First-principles data

At the WC level, tetragonal ZrGeSb(100) surface in No. 129 (9.5 Å film) shows a vacuum work function of 4.12 eV.

At the PBEsol level, a neutral C interstitial in MgY in P-6m2 (24-atom cell, Mg-rich) (remark: doubtful: the cells may differ in a second way, such as a distortion that only some of them made, so their differences needn't come from the stated change) shows a formation energy E$_f$ of -0.54 eV.